a single Mg adatom on bare wurtzite ZnO(10-10) by r2SCAN+rVV10 -> shortest interatomic distance to O at the top of the lowest hopping barrier 1.93 angstrom, vertical distance above the clean surface's outermost atom at the saddle of the minimum-barrier hop 1.48 angstrom, Bader charge at the saddle point of the lowest-barrier hop 1.09 e, unsigned Hirshfeld spin moment of the adatom in the transition state for the easiest hop 0.00 μB